Calculated properties

Q: What does MACE-MPA-0 (machine-learned potential) give for tetragonal RbMg4Sb3 (No. 123) (at 2 GPa)?
A: The lowest optical phonon at the zone centre (negative if imaginary) is 44.90 cm⁻¹.

Task: estimate the GGA-PBEsol result for ZrPd2O6 (P-31m) (+0.5% uniaxial strain along [1-100]) (remark: doubtful).
Answer: mean electronic relative permittivity 10.16 and long-wavelength refractive index (mean over directions) 3.188

Task: estimate the HSE result for Mg6ZrO8 (Fm-3m).
Answer: calculated band gap 6.24 eV

Q: What does DFT-LDA give for TaRh2Al3 (P4/mmm)?
A: The calculated band gap is 0.00 eV.

Task: estimate the HSE06+D3(BJ) result for Bi2O2BrI (P4mm).
Answer: calculated smallest direct gap 2.811 eV

Q: What does PET-MAD-S 1.6+D3(BJ) (machine-learned potential) give for monoclinic LaAlS2 (No. 11)?
A: The formation energy is -1.74 eV/atom.

Task: estimate the r²SCAN result for D03 Fe3Ga (Fm-3m) (+6.75% shear strain between [001] and [110]) (remark: without LO-TO splitting).
Answer: highest zone-center phonon frequency 325 cm-1

Q: What does r²SCAN give for LaNiCuSi (P-6m2)?
A: The phonon-limited resistivity at 300 K is 48.8 μΩ cm.

Task: estimate the HSE result for orthorhombic Rb2AuCl (No. 63) (+1.2% uniaxial strain along [010]) (remark: without LO-TO splitting).
Answer: highest zone-center phonon frequency 137 cm-1

Task: estimate the HSE result for orthorhombic Ca2Mg2SiGe (No. 26).
Answer: calculated band gap 0.26 eV

Task: estimate the WC result for ErPtBi (F-43m) (-2% biaxial strain in the (001) plane) (remark: doubtful: the run may have ended in a false, metastable or unconverged electronic or spin state).
Answer: net magnetic moment 0.90 μB/atom

Task: estimate the DFT-LDA result for CsCl-type RhIn.
Answer: calculated band gap 0.00 eV